We ran r2SCAN+rVV10 on initially bare bixbyite Y2O3(111), after adsorbing 1.5 HCl per nm² (1.94 nm² cell) (remark: from a provisional projection) and found that its mean Cl-Y ICOHP (added Cl bonded to 3 Y) is -1.99 eV and its mean Cl-Y bond order ICOBI (added Cl bonded to 3 Y) is 0.29.